Compound, System, Method, Remark, Result
Li on Ta's site in amorphous Ta2N, mean over sites, PBEsol on r2SCAN geometries, not checked against measurements; a learned potential made the glass, substitutional formation energy referenced to bulk Li and bulk Ta 0.55 eV
Cu substituting for one Si atom in the outermost atomic layer of Si-terminated NbSi₂(10-12), -, rev-vdW-DF2, "this method missed its lab check on pure metals; metastable, as the impurity lies lower away from the site", "ΔE_sub (Cu from Cu(s), Si to Si(s)) 1.65 eV; energy of the impurity at this site relative to the same kind of site 4.1 Å deep (negative means more stable here) 0.15 eV"